Computed values

hexagonal Sc3CoIn(10-10) slab (P63/mmc, No. 194), 5.9 Å film | r²SCAN | surface energy γ: 1.09 J m-2
orthorhombic Sr2Au(001) slab (Pnnm, No. 58), 9.0 Å film | SevenNet-l3i5 (machine-learned potential) | surface energy γ: 0.26 J m-2
tetragonal Co2ZnAl3(110) slab (P4/mmm, No. 123), 6.1 Å film | r2SCAN+rVV10 (remark: doubtful) | spin polarization ratio near the Fermi energy: -4.00 %
monoclinic Ti3Cu2Al4(110) slab (C2/m, No. 12), 11.2 Å film | r2SCAN+rVV10 | surface energy γ: 2.27 J m-2